First-principles data

Task: estimate the GGA-PBEsol result for HfZr2N3 (P-3m1).
Answer: density of states N(E) averaged over approximately EF ± 0.2 eV 0.301 states/eV per atom

Q: What does r²SCAN give for Pt2PdNiSi4 (Pm)?
A: The ΔHf is -0.59 eV atom⁻¹.

Task: estimate the PET-MAD-S 1.6 (machine-learned potential) result for WRuC (R3m).
Answer: incompressibility 324 GPa

Task: estimate the GGA-PBEsol result for RuWO5 (Amm2).
Answer: cell length a 3.737 Å, b-axis length 3.900 Å, c-axis lattice parameter 12.30 Å, theoretical density 6.761 g/cm3, mean distance to the closest neighbouring atom 1.880 Å and min. Ru–1NN distance 1.869 Å

Task: estimate the PBE+D3(BJ) result for ordered WSe1.25Te0.75 (Cm) (+0.8% (100) biaxial strain) (remark: doubtful).
Answer: electron effective mass 0.46 m_e

Q: What does GLLB-SC give for cubic Cs3Sb (Fm-3m) (+1.2% strain applied along the [110] axis) (remark: doubtful)?
A: The hole effective mass (harmonic mean over directions) is 0.973 m_e.

Task: estimate the r²SCAN result for LuBa2Cu3O6 (P4/mmm) (-2% (110) biaxial strain).
Answer: density of states N(E) averaged over approximately EF ± 0.4 eV 0.269 states/eV per atom, ΔE vs. the undeformed cell 7.517 meV/atom and ⟨σ∥⟩ (tension positive) -4.392 GPa

Q: What does GW (G0W0 from PBE) give for NaCl-type AgI?
A: The theoretical E_gap is 1.30 eV.
Experimentally, AgI (phase not stated) has a band gap of 2.9 eV (298 K, direct).

Q: What does PW91 give for ordered Na0.75Li0.25Br (P-43m) (remark: doubtful)?
A: The hole effective mass (harmonic mean over directions) is 1.808 m_e.

Q: What does GGA-PBE give for V4Ni4Si7 (I4/mmm)?
A: The ΔHf is -0.51 eV atom⁻¹.

Q: What does DFT-LDA give for Ga2AlBAs4 (R3m)?
A: The V/N is 20.0 Å³/atom.

Q: What does PBE+D3(BJ) give for CdI2-type PtSe2?
A: The cell length a is 3.772 Å, the c-axis lattice parameter is 4.819 Å, the theoretical density is 9.872 g/cm3, the mean distance to the closest neighbouring atom is 2.526 Å, the min. Pt–1NN distance is 2.526 Å and the d_max from Pt to its first coordination shell is 2.526 Å.
When PtSe2 (P-3m1) is measured, a = 3.724, c = 5.062 Å (trigonal, C6) and the density is 9.53 g/cm³.

Task: estimate the HSE result for rock-salt EuO.
Answer: magnetic moment per atom 3.50 μ_B/atom
Measurements on it find a saturation moment per atom of 3.5 μB (cubic).

Q: What does r²SCAN give for MgSiAs2 (Pna21) (remark: doubtful: it includes the strain energy of another functional's geometry)?
A: The ΔHf is -0.42 eV atom⁻¹.

Task: estimate the GGA-PBE result for ordered MgSn0.5Si0.5O3 (R3) (-1.5% (0001) biaxial strain).
Answer: out-of-plane strain normal to (0001) 0.818 %

Task: estimate the r²SCAN result for Pb3HgSe4 (R-3m).
Answer: hole effective mass (harmonic mean over directions) 0.486 m_e